Computed values

monoclinic BaBi2O4 (barium bismuth oxide) (C2/m), (100) in-plane biaxial strain of +2.4% by r2SCAN+D3(BJ) => distance from Ba to its farthest first-shell neighbor 3.001 angstrom, perpendicular strain ε⊥ along the (100) normal -1.117 %
wurtz-stannite Cu2CdSiS4 by DD-r2SCANH => computed direct band gap 2.538 eV; vs expt.: band gap 2.45 eV (orthorhombic)
In4BAs3Sb2 (Cm) by DFT (PBEsol) => softest optical mode frequency at q = 0 (negative if unstable) 31.99 cm^-1
Hf4NbWAl6 (C2/m) by DFT (r2SCAN) => softest optical mode frequency at q = 0 (negative if unstable) -48.22 cm^-1
orthorhombic Al3B2As5 (Imm2), (100) in-plane biaxial strain of +3% by hybrid DFT (HSE06) => computed VBM–CBM gap 1.2 eV
La2Ni2GeAs (P-6m2) by HSEsol => atomic volume 20 Å^3/atom
Ba2Y2Ag2S2Te3Se (Cm) by hybrid DFT (HSE06) (remark: doubtful: it includes the strain energy of another functional's geometry) => mixing energy relative to BaYAgSSe2 and BaYAgSTe2 in the Cmcm structure 3.956 meV per atom
orthorhombic CuAlGaO4 (copper aluminum gallium oxide) (Imma) by DFT (r2SCAN) => spin polarisation of the electronic states near the Fermi level -95.85 %, highest spin magnetic moment among all atomic sites 0.704 μ_B